Li4MgTe3 (R-3m) was studied in r²SCAN+rVV10, where its density equals 3.88 g/cm³, its energy above competing phases equals 27 meV/atom and its cohesive energy equals 3.09 eV/atom.
Within r²SCAN+U, MoSrO$_{4}$ (P2$_{1}$/c, monoclinic) is found to have a density of 4.39 g/cm³ and an energy above competing phases of 62 meV/atom. Experimentally, MoSrO4 (scheelite, I41/a) has a density of 4.662 g/cm³.
Within r²SCAN+rVV10, Sn$_{2}$TlBr$_{5}$ (P2$_{1}$/c, monoclinic) is found to have a density of 5.59 g/cm³, an energy above competing phases of 9 meV/atom and a cohesive energy of 2.96 eV/atom.
FrH (Pm$\bar{3}$m, cubic) was studied in DFT (r2SCAN), where its density equals 6.09 g/cm³.
Sc$_{2}$AsSe (R$\bar{3}$m, rhombohedral) was studied in r²SCAN+rVV10, where its density equals 4.99 g/cm³, its energy above competing phases equals 5 meV/atom, its cohesive energy equals 5.32 eV/atom and its states at Fermi level equals 0.41 per eV per atom.
Within DFT (r2SCAN), TiLiO$_{2}$ (Fd$\bar{3}$m, cubic) is found to have a density of 4.00 g/cm³, an energy above competing phases of 38 meV/atom, a cohesive energy of 5.82 eV/atom and a states at Fermi level of 0.42 per eV per atom. In experiments on TiLiO2 (Fm-3m), the density is 3.8 g/cm³ (powder, cubic, disordered Li and Ti).
wurtzite-derived WZn$_{3}$N$_{4}$ was studied in DFT (r2SCAN), where its density equals 7.43 g/cm³, its energy above competing phases equals -188 meV/atom and its cohesive energy equals 4.36 eV/atom.
Within r²SCAN+U, Ca2La2TaNbV2O12 (Pc) is found to have a density of 6.16 g/cm³ and an energy above competing phases of -10 meV/atom.
Within DFT (r2SCAN), Nb$_{2}$TiSe (P4/nmm, tetragonal) is found to have a density of 6.87 g/cm³, an energy above competing phases of 16 meV/atom, a cohesive energy of 5.66 eV/atom and a states at Fermi level of 0.73 per eV per atom.
In$_{3}$S$_{4}$ (Fd$\bar{3}$m, cubic) was studied in DFT (r2SCAN), where its density equals 4.65 g/cm³, its energy above competing phases equals 73 meV/atom, its cohesive energy equals 3.38 eV/atom and its states at Fermi level equals 0.32 per eV per atom.
Within DFT (r2SCAN), LuB$_{2}$C$_{2}$ (P4/mbm, tetragonal) is found to have a density of 7.57 g/cm³, an energy above competing phases of 30 meV/atom, a cohesive energy of 6.87 eV/atom and a states at Fermi level of 0.15 per eV per atom.
Within r²SCAN+rVV10, Bi$_{2}$O$_{2}$ICl (P4/nmm, tetragonal) is found to have a density of 7.89 g/cm³, an energy above competing phases of 4 meV/atom and a cohesive energy of 3.56 eV/atom.
CoCaN (P4$_{2}$/mmc, tetragonal) was studied in DFT (r2SCAN), where its density equals 4.20 g/cm³, its energy above competing phases equals -21 meV/atom and its cohesive energy equals 4.58 eV/atom.
AuSr$_{2}$O$_{3}$ (C2/m, monoclinic) was studied in r²SCAN+rVV10, where its density equals 7.29 g/cm³, its energy above competing phases equals 73 meV/atom and its cohesive energy equals 4.83 eV/atom.
GaAlSi2As2 (No. 156) was studied in DFT (r2SCAN), where its density equals 3.82 g/cm³, its energy above competing phases equals 48 meV/atom and its cohesive energy equals 3.90 eV/atom.
Al$_{5}$Cd$_{3}$Ac$_{2}$ (P$\bar{4}$m2, tetragonal) was studied in DFT (r2SCAN), where its density equals 6.47 g/cm³, its energy above competing phases equals -1 meV/atom, its cohesive energy equals 3.20 eV/atom and its states at Fermi level equals 0.26 per eV per atom.